DFT results

Calculations on the tetragonal In₈Sn (001) surface in #139 (7.5 Å thick film) with r2SCAN meta-GGA yield a γ_surf of 0.31 J/m^2.

Calculations on cubic FrAt in #221 with TASK yield a hole eff. mass (directional harmonic avg.) of 1.131 m0.

With MACE-MPA-0 (machine-learned potential), we obtain for chalcopyrite CuBSe2 in I-42d a volume per atom of 17.6 Å3/atom.

With HISS, we obtain for the (11-20) surface of HgZn2S3 in P3m1 (9.7 Å film) an E_vac − E_VBM of 6.76 eV.